HSE06@PBE predicts that an InAlPSb(11-20) slab in #156 (6.4 Å thick) has a computed lowest direct bandgap of 1.734 eV.